First-principles data

## GeSi6C (space group P3m1), +1.5% biaxial strain in the (0001) plane, other dimensions held
WC results
density of states N(E) averaged over approximately EF ± 0.2 eV: 0.090 states/eV per atom